Computed values

PBE+D3(BJ) predicts that ordered Ta₀.₅Nb₀.₅WS₂Se₂ (P6̄m2, no. 187) has a lattice parameter a of 3.290 Å, a unit-cell parameter c of 24.64 Å, a ρ of 7.803 g/cm³ and a mean NN distance of 2.501 Å. PBE gives ordered Hf₀.₂₅Ti₀.₇₅Si₂ (C222, no. 21) (-2.4% biaxial strain in the (001) plane) a lattice parameter a of 4.755 Å, a unit cell dimension b of 8.456 Å, a unit-cell parameter c of 8.422 Å, a ρ of 5.363 g/cm³, a mean NN distance of 2.513 Å and a min. Si–1NN distance of 2.502 Å. PBEsol predicts that SnGeSi2O8 (P1) (+1.2% biaxial strain in the (001) plane) has a lattice parameter a of 5.098 Å, a unit cell dimension b of 5.101 Å, a unit-cell parameter c of 7.286 Å, a ρ of 3.291 g/cm³, a mean NN distance of 1.684 Å and a min. O–1NN distance of 1.619 Å. PBEsol gives Ir1 K1 La1 O4 (I4mm, no. 107) (+0.75% biaxial strain in the (110) plane) a lattice parameter a of 3.906 Å, a unit-cell parameter c of 12.61 Å, a ρ of 7.499 g/cm³, a mean NN distance of 2.114 Å, a min. Ir–1NN distance of 1.974 Å and a maximum distance from Ir to its first-shell neighbors of 2.064 Å.